crystal	functional	bulk modulus B [GPa]
L21 VFe2Al	PBEsol	240